compound	space group	case	theory	specific surface energy [J m⁻²]
monoclinic Fe4Ni intermetallic	#12	(100)-oriented surface, 11.5 Å thick layer	DFT-PBEsol	3.15